Ag$_{3}$NbCl$_{8}$ in C222 was studied in r²SCAN+rVV10 shifted to the HSE06 gap, where its optical absorption coefficient for vertical transitions at a wavelength of 589 nm equals 7.8 per μm.
LiPuBr$_{3}$ in P2$_{1}$/m was studied in r²SCAN+rVV10 shifted to the HSE06 gap, where its optical absorption coefficient for vertical transitions at a wavelength of 589 nm equals 11 per μm.